Calculated properties

Calculations on a Te substitutional on O (Te_O) in monoclinic hafnium dioxide (on the O site with 4 Hf neighbours at a mean 2.20 Å, net spin 1 μB at charge +3 and 0 μB at charge +2, in a metastable form at charge +2) with DFT-r2SCAN (remark: it has rearranged away from the named sites; one charge is never the lowest (negative U); from an extrapolated curve; such barriers missed their lab check, and real ones can be far lower) yield a classical electron-capture energy barrier from the crossing of the configuration-coordinate curves, initial charge +3 of 0.60 eV.